First-principles data

Q: What does r²SCAN give for diffusion of Sb along the Σ11 (113)[1-10] symmetric tilt GB in fcc Rh (remark: this method missed its lab check)?
A: The energy change on segregation from the lowest-energy site in bulk Rh (negative if energetically favourable) is -0.31 eV.